First-principles data

Q: What does rev-vdW-DF2 give for Sc(acac)2 adsorbed on Sc/Si-terminated ScSi(010) (axes c < a < b) (acac: acetylacetonate) (remark: the program warned about an electronic state)?
A: The smallest bond length between Sc of the adsorbate and Si of the surface is 2.75 Å, the shortest bond between an Sc atom of the adsorbate and an Sc atom of the surface is 3.27 Å, the smallest bond length between O of the adsorbate and Sc of the surface is 2.00 Å, the smallest bond length between C of the adsorbate and Sc of the surface is 2.48 Å, the maximum C-C bond length within the adsorbate is 1.52 Å and the length of the longest Sc-O bond within the adsorbed species is 2.23 Å.